Calculated properties

calcium metavanadate in No. 12 by r2SCAN shifted to the HSE06 gap => onset of direct absorption at 1 per μm 4.54 eV, theoretical onset above band gap 0.03 eV, onset of direct absorption at 10 per μm 4.72 eV, direct absorption at 589 nm 0.00 per μm, efficiency of an ideal solar cell 0.5 μm thick by direct absorption 0.0 %